{"compound": "Pb3Nb2ZrO9", "space_group": "P-3m1", "method": "GAM", "DOS within ~0.4 eV of EF [states/eV per atom]": 0.360}
{"compound": "YAu4Li2", "space_group": "I4/mmm", "method": "GGA-PBEsol", "DOS within ~0.2 eV of EF [states/eV per atom]": 0.458}